Relaxed structures from a DFT study of SiH2CH3 adsorbed on Si-terminated tetragonal WSi2(112) precovered with 16.9 F per nm²

They can include metastable forms and reference structures, such as a clean host or a free molecule. Learned potentials proposed many of the starting structures, and made any amorphous part.

A slab (CF21H5Si61W24), relaxed in rev-vdW-DF2 with the first 48 atoms held:
112
Lattice="12.8777 0 0 -3.2607 9.6582 0 0 0 27.5" pbc="T T F"
Si 3.079 3.092 6
Si 9.518 3.092 6
Si -0.154 6.311 6
Si 6.285 6.311 6
Si 3.051 9.531 6
Si 9.49 9.531 6
Si 5.51 2.3 6.67
Si 11.949 2.3 6.67
Si 2.276 5.519 6.67
Si 8.715 5.519 6.67
Si -0.957 8.739 6.67
Si 5.482 8.739 6.67
W 1.479 1.485 7.322
W 7.918 1.485 7.322
W 4.685 4.705 7.322
W 11.124 4.705 7.322
W 1.451 7.924 7.322
W 7.89 7.924 7.322
Si 3.887 0.671 7.973
Si 10.326 0.671 7.973
Si 0.654 3.89 7.973
Si 7.093 3.89 7.973
Si 3.86 7.109 7.973
Si 10.299 7.109 7.973
Si 3.085 3.098 8.643
Si 9.524 3.098 8.643
Si -0.148 6.317 8.643
Si 6.29 6.317 8.643
Si 3.057 9.537 8.643
Si 9.496 9.537 8.643
W 5.493 2.283 9.294
W 11.932 2.283 9.294
W 2.26 5.503 9.294
W 8.699 5.503 9.294
W -0.973 8.722 9.294
W 5.465 8.722 9.294
Si 1.462 1.468 9.946
Si 7.901 1.468 9.946
Si 4.668 4.688 9.946
Si 11.107 4.688 9.946
Si 1.435 7.907 9.946
Si 7.874 7.907 9.946
Si 3.893 0.676 10.616
Si 10.332 0.676 10.616
Si 0.66 3.896 10.616
Si 7.099 3.896 10.616
Si 3.866 7.115 10.616
Si 10.304 7.115 10.616
W 9.501 3.071 11.234
W 6.261 6.299 11.216
W 3.031 9.525 11.24
W 9.465 9.506 11.241
W 3.073 3.077 11.264
W -0.168 6.289 11.251
Si 5.414 8.742 11.897
Si 11.886 2.242 12.048
Si 8.704 5.428 12.023
Si 2.251 5.482 12.031
Si 5.471 2.277 12.056
Si -1.038 8.658 12.06
Si 1.448 1.458 12.463
Si 7.91 1.495 12.47
Si 4.709 4.735 12.548
Si 11.125 4.695 12.493
Si 1.429 7.921 12.483
Si 7.864 7.866 12.566
W 3.873 7.189 13.137
W 10.293 0.647 13.219
W 3.908 0.696 13.223
W 0.714 3.922 13.237
W 7.149 3.918 13.261
W 10.275 7.09 13.253
Si 6.213 6.276 13.735
Si 2.515 2.459 14.292
Si -0.65 5.742 14.341
Si 2.574 8.957 14.314
Si 8.857 2.403 14.462
Si 5.707 8.566 14.51
Si 8.884 8.991 14.47
F -0.213 2.892 15.027
F 3.021 6.336 15.042
F -0.346 9.422 15.014
F 0.416 0.395 15.108
Si 5.173 1.709 15.081
Si 11.309 1.924 15.054
F 5.941 3.18 15.118
F 10.311 3.398 15.109
Si 2.133 4.926 15.062
F 9.262 6.092 15.109
F 0.279 7.074 15.074
F 6.661 0.822 15.166
Si -1.381 8.108 15.216
F 3.582 4.059 15.259
Si 7.962 5.099 15.44
F 2.139 2.134 15.837
F -1.128 5.293 15.841
F 2.157 8.561 15.836
F 8.389 8.407 15.91
F 8.539 1.962 15.985
F 5.467 8.538 16.098
F 6.869 6.01 16.227
F 4.724 1.616 16.599
F 11.305 1.571 16.602
F 1.598 4.969 16.558
F 8.539 4.363 16.735
Si -1.569 8.117 17.585
H -1.938 9.532 17.884
H 10.371 5.851 17.998
H 9.086 7.096 18.006
H -0.15 7.866 17.981
C 10.118 6.874 18.305
H 10.177 6.929 19.403

A slab (CF21H5Si61W24), relaxed in rev-vdW-DF2 with the first 48 atoms held:
112
Lattice="12.8777 0 0 -3.2607 9.6582 0 0 0 27.5" pbc="T T F"
Si 3.079 3.092 6
Si 9.518 3.092 6
Si -0.154 6.311 6
Si 6.285 6.311 6
Si 3.051 9.531 6
Si 9.49 9.531 6
Si 5.51 2.3 6.67
Si 11.949 2.3 6.67
Si 2.276 5.519 6.67
Si 8.715 5.519 6.67
Si -0.957 8.739 6.67
Si 5.482 8.739 6.67
W 1.479 1.485 7.322
W 7.918 1.485 7.322
W 4.685 4.705 7.322
W 11.124 4.705 7.322
W 1.451 7.924 7.322
W 7.89 7.924 7.322
Si 3.887 0.671 7.973
Si 10.326 0.671 7.973
Si 0.654 3.89 7.973
Si 7.093 3.89 7.973
Si 3.86 7.109 7.973
Si 10.299 7.109 7.973
Si 3.085 3.098 8.643
Si 9.524 3.098 8.643
Si -0.148 6.317 8.643
Si 6.29 6.317 8.643
Si 3.057 9.537 8.643
Si 9.496 9.537 8.643
W 5.493 2.283 9.294
W 11.932 2.283 9.294
W 2.26 5.503 9.294
W 8.699 5.503 9.294
W -0.973 8.722 9.294
W 5.465 8.722 9.294
Si 1.462 1.468 9.946
Si 7.901 1.468 9.946
Si 4.668 4.688 9.946
Si 11.107 4.688 9.946
Si 1.435 7.907 9.946
Si 7.874 7.907 9.946
Si 3.893 0.676 10.616
Si 10.332 0.676 10.616
Si 0.66 3.896 10.616
Si 7.099 3.896 10.616
Si 3.866 7.115 10.616
Si 10.304 7.115 10.616
W 3.067 3.079 11.241
W 9.506 3.078 11.242
W -0.168 6.295 11.235
W 6.267 6.296 11.235
W 3.031 9.514 11.245
W 9.464 9.516 11.248
Si 2.222 5.471 11.946
Si 8.662 5.473 11.943
Si 5.408 8.684 12.047
Si 5.471 2.231 12.057
Si 11.912 2.237 12.057
Si -1.032 8.681 12.053
Si 1.491 1.496 12.5
Si 7.928 1.496 12.502
Si 4.698 4.695 12.46
Si 11.14 4.7 12.466
Si 1.42 7.934 12.459
Si 7.849 7.927 12.459
W 0.686 3.946 13.195
W 7.123 3.947 13.192
W 3.829 7.079 13.245
W 10.258 7.08 13.239
W 3.897 0.683 13.252
W 10.34 0.691 13.254
Si 2.588 2.637 14.341
Si 9.03 2.651 14.334
Si -0.661 5.736 14.38
Si 5.748 5.69 14.401
Si 8.861 8.764 14.431
Si 2.414 8.746 14.458
Si 2.406 5.39 14.588
Si 8.837 5.393 14.567
F 6.161 3.026 15.034
F -0.283 3.056 15.042
F 3.619 3.941 14.981
F 10.061 3.954 14.98
F -0.511 9.48 14.993
F 5.926 9.514 15.036
Si 5.268 1.628 15.082
Si 11.715 1.65 15.072
F 0.21 7.165 15.074
Si 5.081 8.077 15.088
F 0.269 0.706 15.186
F 6.694 0.67 15.21
F 6.604 7.211 15.184
Si -1.427 8.059 15.211
F 2.13 2.256 15.848
F 8.568 2.268 15.838
F -0.991 5.308 15.925
F 5.442 5.269 15.938
F 2 8.513 16.003
F 8.504 8.524 16.003
F 8.516 5.58 16.134
F 2.105 5.582 16.154
F 4.8 1.663 16.598
F 11.255 1.667 16.592
F 4.695 8.085 16.627
Si -1.597 8.203 17.581
H -2.098 9.588 17.812
H -0.153 8.124 17.958
H 9.181 7 18.137
H 10.574 5.888 18.155
C 10.237 6.9 18.413
H 10.328 7.031 19.502

A slab (CF21H5Si61W24), relaxed in rev-vdW-DF2 with the first 48 atoms held:
112
Lattice="12.8777 0 0 -3.2607 9.6582 0 0 0 27.5" pbc="T T F"
Si 3.079 3.092 6
Si 9.518 3.092 6
Si -0.154 6.311 6
Si 6.285 6.311 6
Si 3.051 9.531 6
Si 9.49 9.531 6
Si 5.51 2.3 6.67
Si 11.949 2.3 6.67
Si 2.276 5.519 6.67
Si 8.715 5.519 6.67
Si -0.957 8.739 6.67
Si 5.482 8.739 6.67
W 1.479 1.485 7.322
W 7.918 1.485 7.322
W 4.685 4.705 7.322
W 11.124 4.705 7.322
W 1.451 7.924 7.322
W 7.89 7.924 7.322
Si 3.887 0.671 7.973
Si 10.326 0.671 7.973
Si 0.654 3.89 7.973
Si 7.093 3.89 7.973
Si 3.86 7.109 7.973
Si 10.299 7.109 7.973
Si 3.085 3.098 8.643
Si 9.524 3.098 8.643
Si -0.148 6.317 8.643
Si 6.29 6.317 8.643
Si 3.057 9.537 8.643
Si 9.496 9.537 8.643
W 5.493 2.283 9.294
W 11.932 2.283 9.294
W 2.26 5.503 9.294
W 8.699 5.503 9.294
W -0.973 8.722 9.294
W 5.465 8.722 9.294
Si 1.462 1.468 9.946
Si 7.901 1.468 9.946
Si 4.668 4.688 9.946
Si 11.107 4.688 9.946
Si 1.435 7.907 9.946
Si 7.874 7.907 9.946
Si 3.893 0.676 10.616
Si 10.332 0.676 10.616
Si 0.66 3.896 10.616
Si 7.099 3.896 10.616
Si 3.866 7.115 10.616
Si 10.304 7.115 10.616
W 3.072 3.079 11.218
W 9.488 3.075 11.238
W -0.157 6.307 11.221
W 6.302 6.301 11.234
W 3.029 9.532 11.241
W 9.477 9.521 11.21
Si 5.508 8.651 11.923
Si 2.246 5.482 12.004
Si 11.887 2.238 12.055
Si 5.404 2.288 12.08
Si 8.686 5.452 12.092
Si -1.015 8.71 12.085
Si 1.48 1.509 12.53
Si 7.843 1.492 12.528
Si 4.724 4.717 12.474
Si 11.123 4.719 12.479
Si 8.005 7.938 12.457
Si 1.434 7.947 12.566
W 0.675 3.939 13.139
W 3.904 7.088 13.135
W 10.33 7.064 13.21
W 10.247 0.66 13.261
W 7.1 3.902 13.299
W 3.861 0.736 13.354
Si 2.876 9.382 13.792
Si -0.521 5.858 14.217
Si 2.554 2.727 14.383
Si 5.698 5.871 14.398
Si 8.937 2.332 14.528
Si 5.113 9.018 14.48
Si 2.354 5.534 14.628
F 0.637 7.047 14.596
Si 7.97 8.558 14.709
F 0.346 0.829 14.832
F 3.709 3.958 14.792
F -0.442 3.13 14.928
Si 11.788 1.586 14.969
F -1.654 8.198 15.047
F 6.093 2.923 15.102
Si 8.481 4.855 15.127
F 9.457 6.216 15.082
F 7.062 7.196 15.219
F 9.899 3.844 15.29
Si 5.069 1.619 15.433
Si -0.443 9.306 15.508
F -0.944 5.571 15.754
F 1.934 2.701 15.878
F 8.423 1.984 16.017
F 5.426 5.533 15.953
F 8.763 8.612 16.094
F 5.169 8.821 16.078
F 6.083 0.624 16.216
F 11.39 1.596 16.512
F 0.581 8.508 16.465
F 8.043 4.902 16.649
F 1.993 0.36 16.671
F 4.321 2.213 16.712
Si 2.459 5.811 17.037
H 2.988 7.198 17.178
H 3.499 4.814 17.399
H 0.458 4.536 17.79
H 0.146 6.297 17.86
C 0.897 5.516 18.017
H 1.195 5.523 19.079

A slab (CF21H5Si61W24), relaxed in rev-vdW-DF2 with the first 48 atoms held:
112
Lattice="12.8777 0 0 -3.2607 9.6582 0 0 0 27.5" pbc="T T F"
Si 3.079 3.092 6
Si 9.518 3.092 6
Si -0.154 6.311 6
Si 6.285 6.311 6
Si 3.051 9.531 6
Si 9.49 9.531 6
Si 5.51 2.3 6.67
Si 11.949 2.3 6.67
Si 2.276 5.519 6.67
Si 8.715 5.519 6.67
Si -0.957 8.739 6.67
Si 5.482 8.739 6.67
W 1.479 1.485 7.322
W 7.918 1.485 7.322
W 4.685 4.705 7.322
W 11.124 4.705 7.322
W 1.451 7.924 7.322
W 7.89 7.924 7.322
Si 3.887 0.671 7.973
Si 10.326 0.671 7.973
Si 0.654 3.89 7.973
Si 7.093 3.89 7.973
Si 3.86 7.109 7.973
Si 10.299 7.109 7.973
Si 3.085 3.098 8.643
Si 9.524 3.098 8.643
Si -0.148 6.317 8.643
Si 6.29 6.317 8.643
Si 3.057 9.537 8.643
Si 9.496 9.537 8.643
W 5.493 2.283 9.294
W 11.932 2.283 9.294
W 2.26 5.503 9.294
W 8.699 5.503 9.294
W -0.973 8.722 9.294
W 5.465 8.722 9.294
Si 1.462 1.468 9.946
Si 7.901 1.468 9.946
Si 4.668 4.688 9.946
Si 11.107 4.688 9.946
Si 1.435 7.907 9.946
Si 7.874 7.907 9.946
Si 3.893 0.676 10.616
Si 10.332 0.676 10.616
Si 0.66 3.896 10.616
Si 7.099 3.896 10.616
Si 3.866 7.115 10.616
Si 10.304 7.115 10.616
W 3.067 3.078 11.241
W 9.506 3.079 11.243
W -0.171 6.297 11.236
W 6.267 6.295 11.235
W 3.028 9.514 11.246
W 9.469 9.515 11.248
Si 2.22 5.472 11.942
Si 11.915 2.239 12.05
Si 8.664 5.465 12.004
Si 5.411 8.684 12.042
Si 5.475 2.235 12.059
Si -1.033 8.681 12.054
Si 1.492 1.497 12.501
Si 7.925 1.491 12.497
Si 4.692 4.692 12.453
Si 11.132 4.702 12.464
Si 1.413 7.932 12.462
Si 7.86 7.925 12.458
W 10.347 0.687 13.24
W 0.685 3.95 13.194
W 7.115 3.945 13.192
W 3.823 7.082 13.239
W 10.264 7.081 13.249
W 3.902 0.691 13.252
Si 2.596 2.652 14.332
Si 9.056 2.667 14.285
Si -0.699 5.687 14.408
Si 5.733 5.694 14.378
Si 8.869 8.78 14.427
Si 2.415 8.752 14.451
Si 2.397 5.4 14.582
Si 8.782 5.427 14.727
F -0.259 3.037 15.037
F 6.173 3.035 15.049
F 10.102 3.902 14.964
F 3.622 3.956 14.984
F -0.505 9.516 15.027
F 5.932 9.515 15.019
Si 5.278 1.637 15.078
Si 11.714 1.649 15.07
F 6.611 7.214 15.117
Si -1.355 8.084 15.081
Si 5.08 8.086 15.067
F 0.264 0.688 15.194
F 6.699 0.674 15.205
F 0.157 7.202 15.178
F 8.58 2.23 15.774
F 2.135 2.266 15.835
F -0.987 5.26 15.947
F 5.455 5.289 15.931
F 2.016 8.517 15.999
F 8.456 8.544 15.979
F 2.096 5.598 16.146
F 4.81 1.674 16.594
F 11.241 1.681 16.585
F -1.735 8.116 16.621
F 4.725 8.077 16.612
Si 8.538 5.578 17.148
H 7.562 6.664 17.418
H 9.902 6.003 17.57
H 7.062 3.62 17.651
H 8.776 3.218 17.957
C 8.019 4.008 18.024
H 7.889 4.276 19.085

A slab (F21Si60W24), relaxed in rev-vdW-DF2 with the first 48 atoms held:
105
Lattice="12.8777 0 0 -3.2607 9.6582 0 0 0 27.5" pbc="T T F"
Si 3.079 3.092 6
Si 9.518 3.092 6
Si -0.154 6.311 6
Si 6.285 6.311 6
Si 3.051 9.531 6
Si 9.49 9.531 6
Si 5.51 2.3 6.67
Si 11.949 2.3 6.67
Si 2.276 5.519 6.67
Si 8.715 5.519 6.67
Si -0.957 8.739 6.67
Si 5.482 8.739 6.67
W 1.479 1.485 7.322
W 7.918 1.485 7.322
W 4.685 4.705 7.322
W 11.124 4.705 7.322
W 1.451 7.924 7.322
W 7.89 7.924 7.322
Si 3.887 0.671 7.973
Si 10.326 0.671 7.973
Si 0.654 3.89 7.973
Si 7.093 3.89 7.973
Si 3.86 7.109 7.973
Si 10.299 7.109 7.973
Si 3.085 3.098 8.643
Si 9.524 3.098 8.643
Si -0.148 6.317 8.643
Si 6.29 6.317 8.643
Si 3.057 9.537 8.643
Si 9.496 9.537 8.643
W 5.493 2.283 9.294
W 11.932 2.283 9.294
W 2.26 5.503 9.294
W 8.699 5.503 9.294
W -0.973 8.722 9.294
W 5.465 8.722 9.294
Si 1.462 1.468 9.946
Si 7.901 1.468 9.946
Si 4.668 4.688 9.946
Si 11.107 4.688 9.946
Si 1.435 7.907 9.946
Si 7.874 7.907 9.946
Si 3.893 0.676 10.616
Si 10.332 0.676 10.616
Si 0.66 3.896 10.616
Si 7.099 3.896 10.616
Si 3.866 7.115 10.616
Si 10.304 7.115 10.616
W 3.068 3.079 11.248
W -0.176 6.291 11.244
W 6.265 6.299 11.232
W 9.477 9.508 11.246
W 9.512 3.088 11.297
W 3.026 9.515 11.259
Si 2.214 5.465 11.949
Si 8.652 5.51 11.9
Si 11.959 2.209 12.043
Si 5.408 8.677 12.045
Si 5.468 2.246 12.055
Si -1.03 8.687 12.051
Si 1.508 1.488 12.513
Si 7.895 1.462 12.519
Si 4.689 4.706 12.464
Si 11.129 4.683 12.486
Si 1.401 7.919 12.456
Si 7.851 7.934 12.461
W 10.359 0.663 13.219
W 0.68 3.94 13.209
W 7.122 3.992 13.182
W 3.819 7.086 13.245
W 3.93 0.69 13.268
W 10.261 7.074 13.252
Si 9.267 2.848 13.882
Si 2.608 2.638 14.348
Si -0.751 5.644 14.44
Si 5.706 5.722 14.408
Si 2.373 8.722 14.436
Si 8.697 5.538 14.53
Si 8.872 8.766 14.456
Si 2.395 5.391 14.595
F 6.235 3.081 15.04
F 3.617 3.949 14.994
F -0.486 9.483 15.047
F 5.901 9.583 15.028
Si 5.37 1.649 15.107
Si 11.687 1.635 15.088
F -0.269 3.007 15.072
Si -1.354 8.061 15.113
Si 5.056 8.143 15.082
F 0.249 0.649 15.168
F 6.56 7.255 15.185
F 6.802 0.807 15.338
F 9.902 3.467 15.297
F 0.121 7.142 15.272
F 2.126 2.242 15.839
F -1.153 5.191 15.937
F 5.432 5.293 15.943
F 8.454 8.505 15.993
F 2.01 8.552 15.998
F 8.505 5.594 16.118
F 2.095 5.595 16.158
F 11.226 1.567 16.6
F 4.8 1.747 16.584
F -1.783 8.103 16.637
F 4.667 8.14 16.617
